## Br4Cd2Cl4K3Rb (Amm2)
hybrid DFT (HSE06) results
average bond length from K to its 9 closest atoms: 3.569 Å